First-principles data

1. Ba2Hf3O8 in C2/m, S substituting for O (site 1 of 3), 1 in 16: revPBE0 calculated width of the largest electronic gap close to EF 6.043 eV, calculated occupied-unoccupied gap 6.043 eV
2. BaCuAlSi2 in I-4m2, (100) surface, 6.5 Å film: r2SCAN+rVV10 E_vac − EF 3.70 eV
3. intermetallic MgZrZn₂, (110)-oriented film, about 12 Å thick: DFT-PBEsol unit-cell parameter a 4.591 Å, lattice parameter b 6.493 Å, average nearest-neighbor distance ⟨dNN⟩ 2.763 Å, z_max − z_min of the atomic positions 9.601 Å
4. orthorhombic intermetallic Pd₅Ag in Cmmm, orthorhombic, (010) facet, 11.7 Å film: r2SCAN+D3(BJ)-ATM+SOC mean density of states in a window of roughly ±0.2 eV centred on EF 1.358 states/eV per atom